rutile vanadium(IV) oxide (P4_2/mnm, no. 136); RPBE; magnetic moment per atom: 0.3 Bohr magnetons per atom
Nb2MnSi6 (C222), (001) surface, 13.1 Å film; PBE; magnetic moment per atom: 0.1 Bohr magnetons per atom
NiCu(11-20) slab (P-6m2, no. 187), film thickness 7.4 Å; PBEsol; magnetic moment per atom: 0.2 Bohr magnetons per atom
Co (Fm-3m), (001) surface, 3.5 Å film; WC; magnetic moment per atom: 1.8 Bohr magnetons per atom